Simulation summary

| compound | symmetry | case | theory | remark | magnetic moment per atom [μB/atom] |
|---|---|---|---|---|---|
| B19 TiAu | Pmma, #51 | uniaxially strained by +0.75% along [010] | r²SCAN | - | 0.58 |
| Fe<sub>4</sub>IrCuGe<sub>2</sub> | P-4m2, #115 | - | HSE | - | 1.49 |
| Sc<sub>3</sub>Ag<sub>3</sub>VS<sub>8</sub> | R-3m, #166 | - | r2SCAN-L | - | 0.07 |
| ScPd<sub>2</sub>Co | P4/mmm, #123 | - | GGA-PBEsol | - | 0.40 |
| FeGaSi | C2/m, #12 | - | GGA-PBEsol | - | 0.11 |
| Ni<sub>2</sub>VPO<sub>7</sub> | Cm, #8 | ++− spin pattern | N12 | - | 0.12 |
| VPtS<sub>2</sub>Se<sub>2</sub> | Pm, #6 | - | rev-vdW-DF2 | - | 0.16 |
| UAu2 | Cmmm | - | WC | - | 0.00 |
| Nb3MnFe2 | P4/mmm | - | PBEsol+SOC | doubtful | 0.29 |
| TaRuPt4 | F-43m | - | DFT-LDA | doubtful: the run may have ended in a false, metastable or unconverged electronic or spin state | 0.00 |
| MnFe4Al3 | P4/mmm | -1% uniaxial strain along [001] | HSE | - | 1.88 |
| UPt<sub>4</sub>B | P6/mmm, #191 | ε<sub>biax</sub> = +1.5% in the (11-20) plane, all other strains zero | r²SCAN | doubtful: the cells may be in different spin or electronic states, so their differences needn't come from the stated change | 0.45 |
| rutile vanadium dioxide | - | +4.5% [001]/[100] shear strain | BEEF-vdW | - | 0.33 |
| Nb4ZrFe5 | P4/mmm | at 6 GPa | r2SCAN+rVV10 | - | 0.46 |
| VMo<sub>2</sub>PtTe<sub>8</sub> | P2/m, #10 | - | r2SCAN+rVV10 | - | 0.15 |
| Fr<sub>2</sub>NiF<sub>5</sub> | P4/mmm, #123 | lattice fixed to that of Fr<sub>2</sub>PdF<sub>5</sub> | r²SCAN | - | 0.12 |